Simulation summary

compound & symmetry & functional & energy of formation [eV per atom] \\
\hline
monoclinic Na$_6$ZnSn$_2$ & C2/m & PET-OMAD-S (machine-learned potential) & -0.17 \\